Calculated properties

With r2SCAN+rVV10, we obtain for perovskite SrTiO3 with 1 Ce for Ti in 8 formula units (stress-free, space group R3, pseudocubic axes a ≤ b ≤ c) (remark: not checked against measurements) a cell parameter a of 3.963 Å, a b of 3.963 Å, a c-axis lattice constant of 3.963 Å, a unit-cell volume per formula unit (V/Z) of 62.25 Å^3, an average M–X–M angle between connected octahedra of 163.2 deg and a largest departure of a unit-cell angle from 90° of 0.1 deg. Calculations on polar orthorhombic (Pca21) ZrO2 with Ge on 12.5% of the cation sites, with the dopants filling adjacent cation planes in turn, normal to the polar phase's a axis (stress-free, Zr28Ge4O64 cell) with r2SCAN meta-GGA (remark: not checked against measurements) yield a unit-cell parameter a of 5.260 Å, a lattice parameter b of 5.044 Å and a c-axis lattice parameter of 5.092 Å. Calculations on rutile-phase TiO<sub>2</sub> containing 1 Al and 1 P in place of Ti atoms per 8 formula units (lowest arrangement found, stress-free, space group P1, the ideal rutile cell's axes a ≤ b) with r2SCAN+rVV10 (remark: not checked against measurements) yield a cell parameter a of 4.553 Å, a b of 4.617 Å, a c-axis lattice constant of 2.932 Å, a unit-cell volume per formula unit (V/Z) of 30.80 Å^3 and a largest departure of a unit-cell angle from 90° of 1.8 deg. Experiment gives ScB2 (P6/mmm) a = 3.146, c = 3.518 Å (hexagonal). Calculations on AlB2-type ScB2 (space group P6/mmm) with RPBE yield an a-axis lattice constant of 3.162 Å and a c-axis lattice parameter of 3.553 Å.